Formula, Symmetry, Case, Functional, Result, measured
cubic perovskite SrTaO₃, Pm3̄m, +4.5% equibiaxial strain in (110), DFT (r2SCAN), ρ_calc 7.649 g/cm³; mean nearest-neighbour distance 2.183 Å; distance from tantalum to the closest atom in its first coordination shell 2.023 Å; distance from Ta to its farthest first-shell neighbor 2.107 Å; out-of-plane strain normal to (110) -3.966 %, -
TiPdTe₄, Cm, -, r²SCAN+rVV10, ρ_calc 6.889 g/cm³; mean nearest-neighbour distance 2.684 Å; lattice parameter a 13.85 Å; lattice parameter b 3.880 Å; c lattice constant 6.499 Å; conventional unit-cell parameter β 113.4 deg, -
TiPt₆Ge₆, P6/mmm, -, DFT (r2SCAN), ρ_calc 12.68 g/cm³; mean nearest-neighbour distance 2.568 Å; lattice parameter a 5.635 Å; c lattice constant 7.879 Å; mean distance d_avg of the 10 nearest atoms from the Pt site 2.728 Å, -
TaRu₇, Fm3̄m, -, DFT (r2SCAN), ρ_calc 13.09 g/cm³; mean nearest-neighbour distance 2.711 Å; lattice parameter a 7.668 Å; mean distance d_avg of the 12 nearest atoms from the Ru site 2.711 Å, -
KGaSiS₄, C2, -, hybrid DFT (HSE06), ρ_calc 2.413 g/cm³; mean nearest-neighbour distance 2.283 Å; lattice parameter a 9.226 Å; lattice parameter b 25.69 Å; c lattice constant 6.496 Å; conventional unit-cell parameter β 134.7 deg, -
WCoGe, Pnma, -, DFT (r2SCAN), ρ_calc 13.21 g/cm³; mean nearest-neighbour distance 2.396 Å; lattice parameter a 6.185 Å; lattice parameter b 3.626 Å; c lattice constant 7.070 Å; mean distance d_avg of the 11 nearest atoms from the W site 2.740 Å, -
Ag₂PbVO₄, P6̄m2, -, DFT (r2SCAN), ρ_calc 7.035 g/cm³; mean nearest-neighbour distance 2.092 Å; lattice parameter a 3.893 Å; c lattice constant 9.674 Å; mean distance d_avg of the 2 nearest atoms from the V site 1.766 Å, -
HfV₃Al₂C₂, P3m1, -, DFT (r2SCAN), ρ_calc 6.556 g/cm³; mean nearest-neighbour distance 2.231 Å; lattice parameter a 2.981 Å; c lattice constant 13.47 Å; mean distance d_avg of the 12 nearest atoms from the Al site 2.890 Å, -
VZr₂S₃Se₃, R3, -, r²SCAN+D3(BJ), ρ_calc 4.697 g/cm³; mean nearest-neighbour distance 2.486 Å; lattice parameter a 6.240 Å; c lattice constant 17.82 Å; mean distance d_avg of the 6 nearest atoms from the V site 2.482 Å, -
Ca3CoO6, Fm-3m, -, DFT (r2SCAN), ρ_calc 3.684 g/cm³; mean nearest-neighbour distance 2.037 Å; lattice parameter a 7.916 Å; mean distance d_avg of the 6 nearest atoms from the Co site 1.800 Å, -
Nb₅Sb, Cmmm, -, DFT (r2SCAN), ρ_calc 8.774 g/cm³; mean nearest-neighbour distance 2.861 Å; lattice parameter a 4.583 Å; lattice parameter b 13.74 Å; c lattice constant 3.523 Å; mean distance d_avg of the 14 nearest atoms from the Sb site 3.085 Å, -
Mo₃Ta₅, P4/mmm, -, DFT (PBEsol), ρ_calc 14.92 g/cm³; mean nearest-neighbour distance 2.749 Å; lattice parameter a 3.208 Å; c lattice constant 12.90 Å; average distance from the Ta site to its first coordination shell 2.954 Å, -
MgBeMn₄Se₆, P3m1, -, DFT (r2SCAN), ρ_calc 4.105 g/cm³; mean nearest-neighbour distance 2.478 Å; lattice parameter a 4.085 Å; c lattice constant 20.34 Å; mean distance d_avg of the 4 nearest atoms from the Mn site 2.542 Å, -
Sn₇Se₆Te, C2/m, -, DFT (r2SCAN), ρ_calc 6.073 g/cm³; mean nearest-neighbour distance 3.001 Å; lattice parameter a 18.73 Å; lattice parameter b 4.296 Å; c lattice constant 10.49 Å; conventional unit-cell parameter β 111.9 deg, -
Sc₂InGaO₆, R3, "R3-ordered, unlike-pair fraction 33%", DFT (r2SCAN), ρ_calc 5.013 g/cm³; mean nearest-neighbour distance 2.027 Å; lattice parameter a 5.310 Å; c lattice constant 30.15 Å, -
V₄Mn₅, I4/mmm, -, DFT (r2SCAN), ρ_calc 7.633 g/cm³; mean nearest-neighbour distance 2.451 Å; lattice parameter a 8.544 Å; c lattice constant 2.852 Å; average distance from the Mn site to its first coordination shell 2.608 Å, -
C₆H₁₂Te₂, P1̄, -, HSE06+D3, ρ_calc 2.380 g/cm³; mean nearest-neighbour distance 1.206 Å; lattice parameter a 4.555 Å; lattice parameter b 10.14 Å; c lattice constant 11.47 Å; average distance from the Te site to its first coordination shell 2.061 Å, -
HfTi₃SiC₂, Cmcm, -, DFT (r2SCAN), ρ_calc 6.634 g/cm³; mean nearest-neighbour distance 2.207 Å; lattice parameter a 3.181 Å; lattice parameter b 10.45 Å; c lattice constant 11.27 Å; average distance from the Ti site to its first coordination shell 2.159 Å, -
Ti₅Si, Cmmm, -, DFT (r2SCAN), ρ_calc 4.579 g/cm³; mean nearest-neighbour distance 2.736 Å; lattice parameter a 3.912 Å; lattice parameter b 12.98 Å; c lattice constant 3.821 Å; mean distance d_avg of the 12 nearest atoms from the Si site 2.817 Å, -
SrCd4Ge3, P4/mmm, -, DFT (r2SCAN), ρ_calc 6.620 g/cm³; mean nearest-neighbour distance 2.806 Å; lattice parameter a 4.645 Å; c lattice constant 8.780 Å; mean distance d_avg of the 5 nearest atoms from the Cd site 2.889 Å, -
Au₉In₄, P4̄3m, +3% equibiaxial strain in (001), DFT (r2SCAN), ρ_calc 14.75 g/cm³; out-of-plane strain normal to (001) -3.610 %, "unstrained Au9In4 (Al4Cu9 type, P-43m): density = 15.6 g/cm³"
YPd4Cu2Si, R-3m, -, DFT (r2SCAN), ρ_calc 9.133 g/cm³; mean nearest-neighbour distance 2.524 Å; lattice parameter a 4.377 Å; c lattice constant 22.02 Å; mean distance d_avg of the 8 nearest atoms from the Si site 2.551 Å, -
La₆GdSe₈, Fm3̄m, -2.4% equibiaxial strain in (001), DFT (PBEsol), ρ_calc 6.536 g/cm³; mean nearest-neighbour distance 2.917 Å; distance from lanthanum to the closest atom in its first coordination shell 2.924 Å; distance from La to its farthest first-shell neighbor 3.013 Å; out-of-plane strain normal to (001) 0.554 %, -
strontium hydride fluoride, P4/nmm, -, DFT (r2SCAN), ρ_calc 3.615 g/cm³; mean nearest-neighbour distance 2.518 Å; lattice parameter a 4.120 Å; c lattice constant 5.824 Å; mean distance d_avg of the 8 nearest atoms from the Sr site 2.523 Å, -
MgHfNi₄, F4̄3m, -1.2% equibiaxial strain in (001), DFT (r2SCAN), ρ_calc 9.470 g/cm³; mean nearest-neighbour distance 2.494 Å; distance from magnesium to the closest atom in its first coordination shell 2.778 Å; distance from Mg to its farthest first-shell neighbor 2.921 Å; out-of-plane strain normal to (001) 1.308 %, -
neptunium monophosphide, P6̄m2, -, DFT (PBEsol), ρ_calc 10.52 g/cm³; mean nearest-neighbour distance 2.787 Å; lattice parameter a 3.685 Å; c lattice constant 3.599 Å; shortest interatomic distance involving Np 2.787 Å, -
Ta₃W₂Ru₃, Imm2, -, DFT (r2SCAN), ρ_calc 15.89 g/cm³; mean nearest-neighbour distance 2.681 Å; lattice parameter a 3.154 Å; lattice parameter b 4.421 Å; c lattice constant 18.19 Å; average distance from the Ru site to its first coordination shell 2.827 Å, -
full-Heusler MnPd₂Sn, -, -, DFT (PBEsol), ρ_calc 10.16 g/cm³; mean nearest-neighbour distance 2.737 Å; lattice parameter a 6.321 Å; mean distance d_avg of the 12 nearest atoms from the Sn site 2.878 Å, "a = 6.38 Å (L21, 298 K)"
Pt3Ni4Sn, C2/m, -, DFT (r2SCAN), ρ_calc 14.54 g/cm³; mean nearest-neighbour distance 2.602 Å; lattice parameter a 8.127 Å; lattice parameter b 3.878 Å; c lattice constant 7.736 Å; conventional unit-cell parameter β 118.5 deg, -
IrAsS, Pmn2₁, -, DFT (r2SCAN), ρ_calc 9.764 g/cm³; mean nearest-neighbour distance 2.360 Å; lattice parameter a 3.712 Å; lattice parameter b 4.713 Å; c lattice constant 5.818 Å; mean distance d_avg of the 6 nearest atoms from the Ir site 2.425 Å, "IrAsS (pyrite-type derivative): density = 10.23 g/cm³ (298 K, X-ray density)"
barium aluminum niobate, Fm3̄m, -, DFT (PBEsol), ρ_calc 6.524 g/cm³; mean nearest-neighbour distance 2.136 Å; lattice parameter a 7.934 Å; mean distance d_avg of the 6 nearest atoms from the Al site 1.964 Å, -
TlInSn2Bi2, P1, -, DFT (PBEsol), ρ_calc 9.502 g/cm³; mean nearest-neighbour distance 3.310 Å; lattice parameter a 8.975 Å; lattice parameter b 8.977 Å; c lattice constant 10.34 Å, -